Computed values

formula; space group; case; theory; lowest optical phonon at the zone centre (negative if imaginary) [cm⁻¹]
zinc-blende GaN; F-43m, #216; uniaxial [001] strain of +0.8%; DFT-LDA; 549.4